DFT results

1. 2-atom Mg cluster on the β-Si₃N₄(101̄0) surface with NH₂ and NH groups at 4.5 and 4.5 per nm², respectively, lowest form found, unreacted with the surface: DFT-PBEsol (remark: the same calculation in r2SCAN+rVV10 missed its lab check) energy per atom to break the cluster up completely into isolated adatoms on the surface 0.15 eV, ΔE for detaching one adatom to infinite separation on the surface 0.30 eV, E/atom above the bulk metal 1.31 eV, average binding energy per atom of the supported cluster, free-atom reference (positive = bound) 0.40 eV
2. a 5-atom Zn cluster on bare NiAl(110), lowest form found, unreacted with the surface: r2SCAN+rVV10 (remark: this method missed its lab check; the flat form isn't level) energy per atom to break the cluster up completely into isolated adatoms on the surface 0.14 eV, E/atom above the bulk metal 0.03 eV, average binding energy per atom of the supported cluster, free-atom reference (positive = bound) 1.66 eV, ΔE of fission into supported clusters of size 3 and 2 0.48 eV
3. a 6-atom Ti cluster on bare monoclinic HfO2(-111), lowest form found, unreacted with the surface: rev-vdW-DF2 (remark: the same calculation in r2SCAN+rVV10 missed its lab check; rests on an intact structure that is metastable against reacting with the surface) energy per atom to break the cluster up completely into isolated adatoms on the surface 1.41 eV, ΔE for detaching one adatom to infinite separation on the surface 2.25 eV, E/atom above the bulk metal 1.08 eV, average binding energy per atom of the supported cluster, free-atom reference (positive = bound) 4.30 eV, ΔE of fission into supported clusters of size 4 and 2 2.54 eV, ΔE of fission into supported clusters of size 3 and 3 1.92 eV
4. a 3-atom Cu cluster on Si(100)-(2×1), with one Cl on each dimer atom, lowest form found, unreacted with the surface: rev-vdW-DF2 (remark: the same calculation in r2SCAN+rVV10 missed its lab check; an atom lies within the surface; includes the cost of raising sunken adatoms to the surface; rests on an intact structure that is metastable against reacting with the surface; the flat form isn't level) energy per atom to break the cluster up completely into isolated adatoms on the surface 0.46 eV, ΔE for detaching one adatom to infinite separation on the surface 0.74 eV
5. a 3-atom Ti cluster on bare wurtzite ZnO(10-10), lowest form found, including any reaction with the surface: rev-vdW-DF2 (remark: the same calculation in r2SCAN+rVV10 missed its lab check; may include a change of the surface itself; an atom lies within the surface; it reacts with the surface, and a lower structure may well be missing) energy per atom to break the cluster up completely into isolated adatoms on the surface -0.22 eV, E/atom above the bulk metal -2.73 eV
6. rhenium cluster containing 2 atoms on alpha-cristobalite SiO₂(101), single silanol density 4.9 per nm², lowest form found, unreacted with the surface: rev-vdW-DF2 (remark: the same calculation in r2SCAN+rVV10 missed its lab check; rests on an intact structure that is metastable against reacting with the surface) energy per atom to break the cluster up completely into isolated adatoms on the surface 2.35 eV, ΔE for detaching one adatom to infinite separation on the surface 4.69 eV, E/atom above the bulk metal 5.47 eV, average binding energy per atom of the supported cluster, free-atom reference (positive = bound) 2.61 eV
7. Bi5 cluster on Pt(111), lowest form found, unreacted with the surface: r2SCAN+rVV10 (remark: this method missed its lab check; a larger cell may hold a lower, longer shape; the program warned about an electronic state) energy per atom to break the cluster up completely into isolated adatoms on the surface -0.46 eV, ΔE for detaching one adatom to infinite separation on the surface -0.89 eV, average binding energy per atom of the supported cluster, free-atom reference (positive = bound) 4.15 eV, ΔE of fission into supported clusters of size 3 and 2 -0.83 eV
8. Bi2 cluster on freestanding monolayer MoS₂ with one in 16 top S atoms missing, lowest form found, unreacted with the surface: HSE06+D3(BJ)//r2SCAN+rVV10 (remark: the same calculation in r2SCAN+rVV10 missed its lab check; each separated part has a vacancy of its own; the flat form isn't level) energy per atom to break the cluster up completely into isolated adatoms on the surface -1.18 eV, ΔE for detaching one adatom to infinite separation on the surface -2.35 eV
9. zinc cluster (n = 6) on a bare TaC(100) substrate, lowest form found, unreacted with the surface: r2SCAN+rVV10 (remark: this method missed its lab check; a larger cell may hold a lower, longer shape) energy per atom to break the cluster up completely into isolated adatoms on the surface 0.61 eV, ΔE for detaching one adatom to infinite separation on the surface 0.65 eV, E/atom above the bulk metal 0.37 eV, average binding energy per atom of the supported cluster, free-atom reference (positive = bound) 1.31 eV, ΔE of fission into supported clusters of size 4 and 2 0.64 eV, ΔE of fission into supported clusters of size 3 and 3 0.75 eV
10. a 6-atom W cluster on graphene, lowest form found, unreacted with the surface: r2SCAN+rVV10 (remark: this method missed its lab check) energy per atom to break the cluster up completely into isolated adatoms on the surface 4.10 eV, ΔE for detaching one adatom to infinite separation on the surface 5.82 eV, E/atom above the bulk metal 3.67 eV, average binding energy per atom of the supported cluster, free-atom reference (positive = bound) 4.68 eV, ΔE of fission into supported clusters of size 4 and 2 7.15 eV, ΔE of fission into supported clusters of size 3 and 3 8.00 eV